Simulation summary

[LDA] In5GaN5As (space group Cm, monoclinic), +2% biaxial strain parallel to (001), zero out-of-plane strain: density of states within about 0.4 eV of the Fermi level = 0.071 states/eV per atom
[HSE06] B5AlN4P2 (space group R3, rhombohedral), -0.5% (0001) biaxial strain: lattice constant a = 4.909 Å, lattice constant c = 15.15 Å, density = 3.136 g/cm³, mean distance to the nearest neighbour = 1.614 Å, shortest distance from B to its first shell of neighbours = 1.466 Å, longest distance from B to its first shell of neighbours = 1.699 Å
[PBEsol] InGa4As3Bi2 (space group R3m, rhombohedral): formation energy = -0.09 eV per atom
[HSE06] Ca2Ta2O7 (space group Fd-3m, cubic): calculated smallest direct gap = 3.768 eV, hole mass (harmonic mean over directions) = 1.657 m_e
[BEEF-vdW] Co7Ni (space group P-6m2, hexagonal): magnetic moment = 1.48 μB per atom
[HSE06] Co2PtPd (space group P4/mmm): magnetic moment = 1.23 μB per atom
[PET-OMat-S (machine-learned potential)] RuCu8 (space group I4/mmm): lowest optical phonon at the zone centre (negative if imaginary) = 132.2 cm⁻¹
[PET-MAD-S 1.6 (machine-learned potential)] Mg3BN3 (space group P4/mmm, tetragonal), +0.75% (100) biaxial strain (remark: without LO-TO splitting): highest zone-center phonon = 1739 cm⁻¹
[HSE06] Mg4IrNiIn2 (space group P-6m2), on the lattice of Mg4IrPtIn2: elastic constant C33 = 110.7 GPa, elastic constant C44 = 22.15 GPa, Poisson's ratio (Hill average) = 0.335, longitudinal speed of sound in a polycrystal = 4.155 km/s, transverse speed of sound in a polycrystal = 2.072 km/s, elastic Debye temperature = 257.4 K
[vdW-DF2] SrCuZnAs2 (space group C2, monoclinic): calculated band gap = 0.00 eV
[rSCAN] CsHfBr3 (space group P63/mmc, hexagonal): calculated band gap = 0.00 eV
[r²SCAN] Sr2Ca2AsBiO (space group I4mm), +1.5% biaxial strain in the (110) plane: electron effective mass = 0.24 electron masses
[LDA] ordered Hf0.5Zr0.5STe, two-dimensional crystal, uniaxially strained in-plane by +1%, normal to a shortest lattice vector: work function = 5.28 eV
[PBEsol] cubic perovskite SmNiO3, optimized from Pm-3m input geometry: magnetic moment = 0.94 μB per atom
[PBEsol] PbCu2SiTe4 (space group I222, orthorhombic): volume = 26.5 Å³ per atom
[PBEsol] V7Ge (space group Pm-3, cubic): bulk modulus = 198 GPa